DFT results

NiSi₂Tc [P2₁, No. 4] | r2SCAN | theoretical density: 7.16 g/cc | decomposition energy (negative if stable): 75 meV/atom | E_coh: 5.54 eV per atom | DOS(E_F): 0.41 per eV per atom
B20-type GeMn | r2SCAN | rigidity modulus: 57 GPa | E: 138 GPa
AsCa₂S₂Sc [I4/mmm, No. 139] | r2SCAN | theoretical density: 3.30 g/cc | E_coh: 4.93 eV per atom
MnAl3 [I4/mmm], (213) surface | r2SCAN | work function φ: 4.25 eV